Calculated properties

AlIn<sub>3</sub>PAs<sub>3</sub> (space group Cm) by HSE06 → volume per atom 21.1 Å^3/atom
AgCu<sub>8</sub> (space group I4/mmm) by HSE06 → volume per atom 12.6 Å^3/atom